| crystal | space group | system | method | remark | result |
|---|---|---|---|---|---|
| Si5O(PO4)6 (silicon oxide phosphate) | R-3 | F_O center, 18f (0.06, 0.21, 0.96) | HSE | - | trap level Et − Ev (-/+) 4.83 eV; trap depth Ec − Et (-/+) 3.01 eV |
| CdTe (cadmium(II) telluride) | - | I_Te–V_Cd complex | HSE | - | trap level Et − Ev (-/+) 0.31 eV; trap depth Ec − Et (-/+) 1.20 eV |
| AsCdGaS | R3m | V_S center | DD-RSH-CAM | - | trap level Et − Ev (0/2+) 0.54 eV; trap depth Ec − Et (0/2+) 1.09 eV |
| monoclinic hafnium(IV) oxide | P2_1/c | N_O–Cu_i complex | r²SCAN | - | trap level Et − Ev (2+/4+) 0.29 eV; trap level Et − Ev (+/2+) 1.20 eV; trap level Et − Ev (0/+) 1.51 eV |
| Hf2O5Se2Y2 | I4/mmm | N_O center, Wyckoff position 8g (0, 0.5, 0.1) | HSE | further charges may be stable | trap level Et − Ev (-/0) 0.04 eV; trap depth Ec − Et (-/0) 3.06 eV |
| AgCaLaTe3 | P2_1/m | Sr_Ag center | r2SCAN+rVV10 with HSE06 band edges | - | trap level Et − Ev (0/+) 1.23 eV; trap depth Ec − Et (0/+) 0.02 eV |
| BeHgS2 | I-42d | Li_Hg center | DD-RSH-CAM | - | trap level Et − Ev (-/+) 0.71 eV; trap depth Ec − Et (-/+) 2.14 eV |
| HfZrO4 (hafnium zirconate) | Pc | Mg_Hf–Y_Hf complex, ordered alloy structure | r²SCAN | the host may rearrange around Mg_Hf–Y_Hf(+1); Mg_Hf–Y_Hf can rearrange into a lower defect | trap level Et − Ev (0/+) -0.09 eV |
| CaMgSi | Pnma | La on Ca's site | DD-RSH-CAM | - | trap level Et − Ev (0/+) 0.19 eV; trap depth Ec − Et (0/+) 0.01 eV |
| Sr2(CN2)Cl2 | C2/m | N vacancy | HSE | - | trap level Et − Ev (0/+) 4.21 eV; trap depth Ec − Et (0/+) 1.25 eV; trap level Et − Ev (-/0) 4.85 eV; trap depth Ec − Et (-/0) 0.61 eV; trap level Et − Ev (2-/-) 5.42 eV; trap depth Ec − Et (2-/-) 0.04 eV |
| BaIn2Se4 | Fddd | Mg_In center, Wyck. 32h, x/a = 0.09, y/b = 0.3, z/c = 0.25 | HSE | further charges may be stable | trap level Et − Ev (-/0) 0.30 eV; trap depth Ec − Et (-/0) 2.37 eV |
| hexagonal lanthanum sesquioxide | P-3m1 | Ge_La–N_O complex | HSE | Ge_La–N_O(+5) may not be converged | trap level Et − Ev (3+/5+) 1.56 eV; trap depth Ec − Et (3+/5+) 3.75 eV |
| InNa3Se6Tm2 | C2/m | V_In center | r2SCAN+rVV10 with HSE06 band edges | further charges may be stable; 4f levels left out | trap level Et − Ev (2+/3+) 0.19 eV; trap depth Ec − Et (2+/3+) 2.01 eV; trap level Et − Ev (+/2+) 0.24 eV; trap depth Ec − Et (+/2+) 1.97 eV; trap level Et − Ev (2-/+) 0.82 eV; trap depth Ec − Et (2-/+) 1.38 eV |
| α-Al2O3 | R-3c | C on Al's site next to Ga on Al's site | PBE0 | C_Al–Ga_Al(-1) has rearranged away from the named sites | trap level Et − Ev (-/+) 5.16 eV |
| Be2GeP4Si | I-4 | V_P center | r2SCAN with HSE06 band edges | - | trap level Et − Ev (0/+) 0.84 eV; trap depth Ec − Et (0/+) 0.73 eV; trap level Et − Ev (-/0) 1.45 eV; trap depth Ec − Et (-/0) 0.13 eV |
| As4MgSn2Zn | I-4 | Al_Mg center | r2SCAN+rVV10 with HSE06 band edges | - | trap level Et − Ev (0/+) 0.97 eV; trap depth Ec − Et (0/+) 0.01 eV |
| alpha-hexaboron monoxide | - | C_O center | DD-RSH-CAM | further charges may be stable | trap level Et − Ev (-/0) 2.39 eV; trap depth Ec − Et (-/0) 0.75 eV |
| chalcopyrite zinc tin diphosphide | I-42d | Li_Zn center | HSE | - | trap level Et − Ev (-/0) 0.04 eV; trap depth Ec − Et (-/0) 1.63 eV |
| wurtzite-derived Mg2N3P | - | S_N center, Wyckoff position 8b at (0.14, 0.2, 0.55) | HSE | - | trap level Et − Ev (-/+) 3.38 eV; trap depth Ec − Et (-/+) 1.69 eV |
| Hf2N2Se | P6_3/mmc | Cr_Hf center | HSE | - | trap level Et − Ev (-/0) 0.38 eV; trap depth Ec − Et (-/0) 1.09 eV; trap level Et − Ev (2-/-) 1.17 eV; trap depth Ec − Et (2-/-) 0.30 eV |
| stannite copper cadmium germanium selenide | - | Mg_Cu center | HSE | further charges may be stable | trap level Et − Ev (0/+) 0.85 eV; trap depth Ec − Et (0/+) 0.00 eV |
| La3O3Sb | C2/m | Cl_O center, Wyckoff position 4i (0.06, 0, 0.2) | r2SCAN with HSE06 band edges | - | trap level Et − Ev (0/+) 0.44 eV; trap depth Ec − Et (0/+) 0.86 eV |
| Ag2HgSiS4 | Pmn21 | S vacancy, site 2a at 0 0.39 0.87 | DD-RSH-CAM | further charges may be stable | trap level Et − Ev (0/2+) 0.94 eV; trap depth Ec − Et (0/2+) 1.14 eV |
| tetragonal strontium titanium trioxide | - | V_Sr center | HSE | sensitive to the host's soft mode; the perfect host can distort, which the reference lacks; the host may rearrange around v_Sr(0) | trap level Et − Ev (2-/0) 0.59 eV; trap depth Ec − Et (2-/0) 2.80 eV |